Calculated properties

| formula | symmetry | case | functional | remark | result |
|---|---|---|---|---|---|
| amorphous InGaZnO4 | - | Zn atom (bonded to 4 O and 1 H; to 4 O without the defect; 1.90 Å from the defect) at an O vacancy with one H 2.7 Å away (charge -1; as H on metal; the missing O was bonded to 1 In and 3 Zn; the metals nearest to the vacant site are In at 1.4 Å, Zn at 2.2 Å, Zn at 2.4 Å, Zn at 3.0 Å and In at 3.2 Å) | LAK on r2SCAN geometries | such values missed their lab check; a learned potential made the glass; metals trap two of the electrons, and in HSE06 such forms are almost never as stable as charge +1; includes a lasting rearrangement of the glass | ⁶⁷Zn NQCC (C_Q) -12.1 MHz |
| a 3-atom Bi cluster on hydroxylated α-Al2O3(0001), with 15.3 bridging OH per nm² | - | lowest heaped or upright form | r2SCAN+rVV10 | - | shortest Bi-Bi distance in the cluster 2.85 angstrom; shortest bond length to surface H 2.86 angstrom; net atomic charge summed over the cluster, Bader method 0.07 e; cluster-projected net spin moment, Hirshfeld scheme 1.0 μB; adhesion energy from a single-point free-cluster reference at the supported geometry (positive if bound) 0.53 eV |
| amorphous In-Zn oxide (In:Zn = 5:1) | - | Zn atom (neighbours O at 1.93, 2.02 and 2.08 Å; H at 1.73 Å; nearest metal In at 3.09 Å; 1.73 Å from the defect) at an O vacancy holding one H (charge +1; as H on metal; the missing O was bonded to 2 In and 2 Zn; nearest metals Zn at 1.9 Å, In at 2.2 Å, In at 2.3 Å, Zn at 2.7 Å and In at 3.8 Å) | LAK on r2SCAN geometries | such values missed their lab check; a learned potential made the glass | ⁶⁷Zn NQCC (C_Q) -12.9 MHz; asymmetry parameter of the nuclear quadrupole interaction 0.17 |
| one Pd_Si substitutional defect at 5.4 Å depth under the C49-TiSi2(021) surface with Si termination | - | a<c<b cell choice | rev-vdW-DF2 | the real surface would probably be partly covered by its own adatoms | signed vertical distance of Pd above the clean slab's top atoms -5.47 angstrom; distance of Pd from the ideal lattice position 0.17 angstrom; distance from the palladium atom to its nearest silicon neighbor 2.40 angstrom; distance from the palladium atom to its nearest titanium neighbor 2.66 angstrom; net charge on palladium (Bader partitioning) -1.06 e; maximum host-atom displacement 0.16 angstrom |
| HfZrO4 (HZO) | P2_1, No. 4 | Re_Zr defect, ordered structure, atoms exchanged with the bulk elements | r2SCAN with HSE06 band edges | not checked against measurements | E_form (EF at midgap) 7.52 eV; stable charge state q at midgap EF 1 e |
| PtSi (platinum silicide) | Pnma, No. 62 | MnP prototype, b < a < c setting, [010] tensile loading, other stresses relaxed to zero | DFT (r2SCAN) | in r2SCAN the structure is unstable, or nearly so, even before it's strained | true stress σ at a tensile strain of 15% 19.4 GPa; true stress σ at a tensile strain of 16.2% 19.1 GPa; true stress σ at a tensile strain of 17.5% 17.3 GPa |
| oxidation of the Si-Si bond in the silicon cluster model Si(SiH3)3-SiH3 by aqueous H2O2/NH3 | - | microsolvated by 3 additional waters, 1 M etchant with its components preassociated, oxidation via a stepwise route | B3LYP-D4/C-PCM | this method missed its lab check | increase in Gibbs energy at 25 °C across the pair of points setting the barrier in ωB97M-V 80.9 kJ mol⁻¹ |
| amorphous In-Ga oxide (In:Ga = 1:2) | - | Ga atom (bonded to 4 O; 3.76 Å from the defect) at an O vacancy (charge +2; the missing O was bonded to 2 In and 1 Ga; nearest metals In at 2.1 Å, Ga at 2.2 Å, In at 2.5 Å, In at 2.9 Å and In at 3.1 Å) | LAK on r2SCAN geometries | such values missed their lab check; a learned potential made the glass; includes a lasting rearrangement of the glass | ⁷¹Ga quadrupole coupling constant (C_Q) -17.2 MHz |
| amorphous Ga-Zn oxide (Ga:Zn = 2:1) | - | Ga atom (bonded to 4 O at 1.83 to 1.87 Å) (the highest in coupling of 3 such), defect-free, quenched sample 6 | HSE06 on r2SCAN geometries | such values missed their lab check; a learned potential made the glass | ⁷¹Ga quadrupole coupling constant (C_Q) 7.5 MHz |
| *CHCHCH → *CHCHC + *H on NiAl(100) (Al-terminated) | - | - | harmonic transition-state theory on optB88-vdW//rev-vdW-DF2 | the same calculation in rev-vdW-DF2 missed its lab check on barriers | log₁₀ of the forward rate constant kf (s⁻¹) at 200 °C -7.0; log₁₀ of the forward rate constant kf (s⁻¹) at 300 °C -3.5; log₁₀ of the forward rate constant kf (s⁻¹) at 400 °C -1.0; log10 of the reverse rate constant in s⁻¹ at 300 °C, per site at unit coverages 3.9 |
| monoclinic gallium oxide | - | Zr_Ga-H_i pair, q = 0, 6-fold coordinated Ga site, host Ga–O bond lengths 1.94–2.07 Å | DFT (r2SCAN) | - | average Bader charge of 2 O atoms 3.1 Å from the defect center -1.33 e; average Bader charge of 2 O atoms 3.5 Å from the defect center -1.30 e; average Bader charge of 2 Ga atoms 3.5 Å from the defect center 2.00 e; net Bader charge of one gallium atom located 3.8 Å from the centre of the defect 1.91 e; net Bader charge of one gallium atom located 3.9 Å from the centre of the defect 2.00 e; net Bader charge of one gallium atom located 4.2 Å from the centre of the defect 1.99 e |
| HfO2 + 12.5 at.% Ti (cation basis), orthorhombic Pbca, antipolar | - | -2% biaxial strain relative to the polar phase's (111) plane, lowest-energy orientation for this phase, one Hf28Ti4O64 SQS cell | r2SCAN+rVV10 | not checked against measurements | total energy relative to the ferroelectric orthorhombic (Pca2_1) film -23.4 meV per formula unit |
| O_i near the SiO2/Al0.25Ga0.75N interfaces (polar faces of Al0.25Ga0.75N) | - | 0.3 Å into the amorphous SiO2 from interface 2, the N face, (000-1), of Al0.25Ga0.75N against SiO2, bonded to 1 Ga + 1 O + 1 Si at charge +2, bonded to 1 Ga + 1 Si at charge -2 | hybrid DFT (HSE06) | one site in one model; the defect moves or rebonds away from this site; this method missed its lab check; includes rebonding | defect transition level above the valence band of Al0.25Ga0.75N for charge +1 → 0, without lattice relaxation after the transition 1.94 eV; Franck-Condon shift in the final state of the +1 → 0 charge transition 1.85 eV; offset ΔQ of the potential energy minima in the configuration coordinate diagram, +1/0 3.9 amu^½ Å |
| GaAlAs2 (P-4m2) with O on 1.56% of the As sites (3.4×10²⁰ cm⁻³) | - | ordered alloy, periodic array of neutral dopants, at the undoped r2SCAN lattice, site symmetry mm2, no spin-orbit coupling | LAK on r2SCAN geometries | not checked against measurements | computed bandgap of the undoped material 1.812 eV |
| reaction ScCp3(g) + 63/5 Al(CH3)2Cl(g) → Al3Sc(s) + 33/10 AlCp(g) + 63/10 Al(CH3)Cl2(g) + 3/2 H2(g) + 87/5 CH3(g) | - | - | CCSD(T) with measured sublimation enthalpies and rev-vdW-DF2's formation energy of the solid | - | enthalpy change of the reaction at 298 K 35.35 eV |
| bare InAs(110) | - | C atom (in CH3; bonded to 3 H, and to In of the surface) of the adsorbed product of the step InMe3 → InMe2* + Me*, coverage 0.64 per nm² | r2SCAN ΔSCF on r2SCAN+rVV10 geometries | its lab check passed, but had no case like this; the product may have lower forms | C 1s binding energy (referenced to the vacuum level of the adsorbate-free surface, calibrated to one measured line) 287.77 eV |
| Cd-doped 4H-SiC (P6₃mc, 3.0×10²¹ cm⁻³, 6.25% of C sites substituted) | - | dopants: neutral and periodic, site: hexagonal, neighbors: 4 Si, lattice: undoped r2SCAN, site symmetry: 3m, SOC: off | TASK on r2SCAN geometries | not checked against measurements; the structure may be peculiar to so small a cell; another form is close in energy, and other methods may prefer it | computed centroid of the Cd p-derived gap state above the VBM 2.31 eV; computed Cd p gap-state band bottom, measured from the valence-band maximum 1.99 eV; computed top of the cadmium p in-gap level with respect to the valence-band top 2.59 eV; fractional occupation of the Cd p impurity level within the gap 100 %; share on Cd of the Cd p level in the gap 31 % |
| hydroxylated (001) surface of monoclinic ZrO2, bearing 7.5 bridging OH groups per square nanometre | - | reaction O-H* + Ta(NMe2)5 → O-Ta(NMe2)4* + HNMe2 (first ligand exchange), periodic surface cell, 1.07 nm² | rev-vdW-DF2//r2SCAN+rVV10 | not checked against measurements | precursor-state adsorption energy before reaction (negative = bound) -0.91 eV; energy of reaction between isolated reactants and isolated products -0.54 eV; reaction energy at the most stable site found, from separated reactants to separated products -1.24 eV; energy of reaction from isolated reactants to adsorbed products, before any product desorbs -1.39 eV; energy of desorption of the gaseous product 0.85 eV |
| CuAu-I ordered InGaAs2 | P-4m2, No. 115 | Be_Ga-V_As pair, alternating In and Ga (001) planes (real alloy largely random), charge state +2 | DFT (r2SCAN) | such values missed their lab check, which had only other elements; one k-point can split like atoms by about 0.3 eV | ΔEB(In 3d) relative to the perfect crystal (initial state, mean of 2 atoms 3.9 Å from the defect centre) 1.06 eV; initial-state Ga 2p core-level binding energy shift relative to the pristine crystal for an atom 4.0 Å from the defect center 0.88 eV; ΔEB(Ga 2p) relative to the perfect crystal (initial state, mean of 2 atoms 4.2 Å from the defect centre) 0.39 eV; ΔEB(In 3d) relative to the perfect crystal (initial state, mean of 2 atoms 4.9 Å from the defect centre) 0.26 eV; initial-state Ga 2p core-level binding energy shift relative to the pristine crystal for an atom 5.0 Å from the defect center 0.18 eV |
| cubic Y2O3 | Ia-3 | Zn on Y's site, charge -2, spin 1/2, on the Y site with 6 O at a mean 2.28 Å, about C1 symmetry, nucleus: Zn with 3 O at 2.00 to 2.07 Å, part of the defect and with the most spin | hybrid DFT (HSE06) | this charge is never the stable one; the isotropic part lacks core polarization | isotropic part of the zinc-67 hyperfine coupling 305 MHz; b(⁶⁷Zn) (hyperfine convention A∥ = a + 2b) 12.0 MHz |
| shorted FeCAP made of (111)-oriented Pca21 HfO2 and Ru(0001) electrodes | - | 6 cation planes thick, hcp Ru strained to fit the film, abrupt single-domain model, polarization counted from cubic fluorite, with 1/2 O added for each outermost cation at its top interface, at the top electrode | TASK on r2SCAN+rVV10 geometries | the same calculation in r2SCAN+rVV10 missed its lab check; includes any change in the interface's bonding | change in the interfacial barrier EC − EF on ferroelectric switching (P away from minus toward the electrode) -0.10 eV |
| CH3CH(CH2)CH3 transfer from adsorbed Al(CH3CH(CH2)CH3)Cl to the Al/Ru-terminated RuAl(110) surface leaving adsorbed AlCl | - | - | optB88-vdW//rev-vdW-DF2 | the same calculation in rev-vdW-DF2 missed its lab check | barrier height from the adsorbed reactant to the transition state 0.36 eV |
| zinc-blende ZnS | F-43m, No. 216 | Ni_Zn defect, spin state with total moment 2 μB for defect charge 0 and 1 μB for defect charge -1 | HISS | such values missed their lab check | vertical emission energy for radiative electron capture at charge state 0 1.09 eV; vertical defect-to-conduction-band transition energy, initial charge -1 1.62 eV; vertical emission energy for radiative hole capture at charge state -1 2.30 eV; vertical photoionization energy for hole emission from charge state 0 2.83 eV |
| fluorinated silica glass (SiOF) at 7 at.% F (simulated as Si36F8O68) | - | reaction Si-O + H2S → Si-SH + H-O of one molecule with one Si-O bond, 3-bond average, typical sites | rev-vdW-DF2 on r2SCAN+rVV10 geometries | the same calculation in r2SCAN+rVV10 missed its lab check on reaction energies; the glass is a bond-switching model; at some sites the attacked bond doesn't fully break | ΔEr with respect to the isolated gas molecule and the empty glass host (exothermic if < 0) 1.16 eV |